Computed values

## tetragonal TiTaNiAu [P4mm], Co on the Ni site, sublattice concentration 1/8
GGA-PBEsol results
DOS near EF (about ±0.4 eV): 0.556 states/eV per atom

## orthorhombic Rh6CuAl5 [Cmmm]
GGA-PBEsol results
DOS near EF (about ±0.4 eV): 0.276 states/eV per atom
isotropic shear modulus μ (Hill approximation): 109.1 GPa
Young's modulus E in the Hill approximation: 279.8 GPa
Poisson's ratio (Voigt–Reuss–Hill average): 0.282
polycrystalline longitudinal sound velocity: 6.434 km/s
aggregate shear-wave velocity VS: 3.545 km/s

## orthorhombic GaAlSb2 [C222], Te on the Sb site, 16.7% Te-doped
GGA-PBEsol results
DOS near EF (about ±0.4 eV): 0.382 states/eV per atom

## orthorhombic Sr2Ni3 [Cmce], (110) surface plane, 6.7-Å-thick slab
DFT-LDA results
DOS near EF (about ±0.4 eV): 1.030 states/eV per atom